{"compound": "a-InGaZnO4 model prepared by cooling at 270 K/ps", "system": "Ga atom (with a share of the trapped electrons; neighbours O at 1.86, 1.93 and 1.97 Å; nearest metal In at 2.60 Å; 2.41 Å from the defect) at an O vacancy holding one H (charge -1; as H on metal; the missing O was bonded to 1 In, 1 Ga and 2 Zn; nearest metals Ga at 1.9 Å, Zn at 2.1 Å, In at 2.3 Å, Ga at 2.4 Å and Zn at 2.5 Å)", "method": "LAK on r2SCAN geometries", "remark": "such values missed their lab check; a learned potential made the glass; metals trap two of the electrons, and in HSE06 such forms are almost never as stable as charge +1", "quadrupole coupling C_Q of ⁷¹Ga [MHz]": -20.5, "field-gradient asymmetry η": 0.60}